Simulation summary

formula, system, theory, remark, result
HF + Sn(OH)3(OIn(OH)2(H2O)) → In(OH)3(H2O) + SnF(OH)3 (in water), "solutes in molecular (undissociated) form, 1 M in pure water, implicit solvation only", PBE0-D3(BJ)/SMD//B3LYP-D4, checked against only a few measurements; the continuum hydrates HF too weakly, ΔG at 25 °C -22.1 kJ mol⁻¹
aqueous transformation of the reactants H2O2 and Al(OH)2(OAl(OH)2(H2O))(H2O) into the products Al(OH)2(OOH)(H2O) and Al(OH)3(H2O), "solutes in molecular (undissociated) form, 1 M in pure water, implicit solvation only", ωB97M-V/C-PCM//B3LYP-D4, checked against only a few measurements, ΔG at 25 °C 62.5 kJ mol⁻¹
aqueous-phase reaction of H3PO4 with InCl2(AsH2)(H2O) to form P(O)(OH)2(OInCl2(H2O)) and AsH3, "solutes in molecular (undissociated) form, 1 M in pure water, implicit solvation only", r2SCAN-D4/SMD//B3LYP-D4, checked against only a few measurements, ΔG at 25 °C 11.9 kJ mol⁻¹
aqueous reaction with reactants HF and Ge(OH)(GeH3)3 and products H2O and GeF(GeH3)3, "solutes in molecular (undissociated) form, 1 M in pure water, implicit solvation only", DLPNO-CCSD(T)/CBS//B3LYP-D4 plus ωB97M-V/SMD solvation, checked against only a few measurements; the continuum hydrates HF too weakly, ΔG at 25 °C -28.2 kJ mol⁻¹
aqueous reaction with reactants CH3C(O)OOH and GeF(OH)2(SiH3) and products CH3COOH and GeF(OH)2(OSiH3), "solutes in molecular (undissociated) form, 1 M in pure water, implicit solvation only", r2SCAN-D4/SMD//B3LYP-D4, checked against only a few measurements, ΔG at 25 °C -417.4 kJ mol⁻¹
aqueous reaction H3PO4 + H10O7Si5 (SMILES O[Si]1(O)O[SiH2]O[SiH2]O[SiH2]O[SiH2]O1) → Si(OH)2(OP(O)(OH)2)(OSiH2OSiH2OSiH2OSiH2OH), "solutes in molecular (undissociated) form, 1 M in pure water, implicit solvation only", LC-ωPBE-D3(BJ)/SMD//B3LYP-D4, checked against only a few measurements, ΔG at 25 °C 16.2 kJ mol⁻¹
the aqueous reaction NH3 + Si(OH)(NH2)2(NHSiH3) → SiH3(NH2) + Si(OH)(NH2)3, "undissociated molecules at 1 mol/L in pure water, no explicit solvent", LC-ωPBE-D3(BJ)/SMD//B3LYP-D4, checked against only a few measurements, ΔG at 25 °C 11.9 kJ mol⁻¹
aqueous reaction CH3C(O)OOH + H16Si10 (SMILES [SiH2]1[SiH]2[SiH2][SiH]3[SiH2][SiH]1[SiH2][SiH]([SiH2]2)[SiH2]3) → CH3COOH + H16OSi10 (SMILES O[SiH]1[SiH]2[SiH2][SiH]3[SiH2][SiH]([SiH2]2)[SiH2][SiH]1[SiH2]3), "solutes in molecular (undissociated) form, 1 M in pure water, implicit solvation only", DLPNO-CCSD(T)/CBS//B3LYP-D4 plus ωB97M-V/SMD solvation, checked against only a few measurements, ΔG at 25 °C -412.1 kJ mol⁻¹
aqueous reaction with reactants HF and GeH2(OH)(SiH3) and products H2O and GeH2F(SiH3), "solutes in molecular (undissociated) form, 1 M in pure water, implicit solvation only", ωB97M-V/SMD//B3LYP-D4, checked against only a few measurements; the continuum hydrates HF too weakly, ΔG at 25 °C -31.4 kJ mol⁻¹; electronic energy of reaction -41.1 kJ mol⁻¹
aqueous reaction with reactants SiF4 and H2O2 and products HF and SiF3(OOH), "solutes in molecular (undissociated) form, 1 M in pure water, implicit solvation only", r2SCAN-D4/SMD//B3LYP-D4, checked against only a few measurements; the continuum hydrates HF too weakly, ΔG at 25 °C 53.8 kJ mol⁻¹
aqueous-phase reaction of CH3COOH with Si(OH)(NH2)2(NHSiH3) to form Si(OH)(NH2)2(OC(O)(CH3)) and SiH3(NH2), "solutes in molecular (undissociated) form, 1 M in pure water, implicit solvation only", LC-ωPBE-D3(BJ)/SMD//B3LYP-D4, checked against only a few measurements, ΔG at 25 °C -21.6 kJ mol⁻¹
aqueous transformation of the reactants NH2OH and Zn(OH)(OZn(OH)(H2O)2)(H2O)2 into the products Zn(OH)(ONH2)(H2O)2 and Zn(OH)2(H2O)2, "solutes in molecular (undissociated) form, 1 M in pure water, implicit solvation only", ωB97M-V/SMD//B3LYP-D4, checked against only a few measurements, ΔG at 25 °C 48.2 kJ mol⁻¹; electronic energy of reaction 67.5 kJ mol⁻¹